Simulation summary

compound, symmetry, method, result
olivine LiScGeO4, -, r2SCAN, average electron effective mass 0.67 m₀
La2TiPd3Ge4, #115, r2SCAN, (ρλ)_max (worst transport axis) 165 ×10⁻¹⁶ Ω m²
Mg2In3Ga2, P-1, r2SCAN, In 5s partial density of states at the Fermi level per eV per In atom 0.092; In 5p partial density of states at the Fermi level per eV per In atom 0.31; Ga 4s partial density of states at the Fermi level per eV per Ga atom 0.065; Ga 4p partial density of states at the Fermi level per eV per Ga atom 0.30
Fr3FeH6, #225, r2SCAN + spin-orbit coupling, spin magnetisation 0.06 T
Po2Se, P63mc, r2SCAN+rVV10, energy separation between the two highest valence bands 0.43 eV
SrCo3O(PO4)3, P21/m, r2SCAN+U shifted to the HSE06 gap, n(0) 1.99; optical permittivity ε_opt 3.95; 589 nm refractive index 2.16; Δn (long-wavelength limit) 0.073; birefringence value (Δn) at λ = 589 nm 0.178; threshold energy for direct absorption of 1 per micrometer 2.41 eV
SrAgScSe3, Pnma, r2SCAN + spin-orbit coupling, valence-band spin splitting 0.00 meV; valence-band spin-splitting strength α_v 0.00 eV Å; spin-splitting energy ΔE (CB) 0.00 meV; SOC-induced spin-splitting parameter α (conduction band) 0.00 eV Å
Ag3Au4Al, P4/mmm, r2SCAN, bare Drude plasma energy 7.39 eV; smallest principal Drude plasma energy ħω_p 6.96 eV; Q_LSP (−ε′/ε″) at 633 nm 1.8; solar absorptance of an opaque sample 18 %; fraction of daylight transmitted by a 10-nm-thick film 35 %; hyperbolic bandwidth 0.00 eV